Computed values

ωB97X-D3(BJ) gives the ligand-exchange pathway from MoH(O)2F + SiH4 to MoH2(O)2 + SiH3F in the gas phase a length of the reacting Mo–F bond in the first reactant of 1.85 Å, a Mayer bond order (MBO) of the reactive Mo–F bond in the first reactant of 0.82, a q(Mo) (Hirshfeld, reactant 1) of 0.97 e, a r(Si-H) for the reacting bond of reactant 2 of 1.48 Å, a Mayer's bond order for the reacting silicon-hydrogen bond in the second-listed reactant of 0.96 and a silicon partial charge in reactant 2 (Hirshfeld scheme) of 0.29 e.